At the r2SCAN+DMFT on the frontier bands at 600 K level, Sr2MoO4 (space group P21/c) shows an instantaneous m_loc along one axis (DMFT, frontier bands) of 1.99 μB.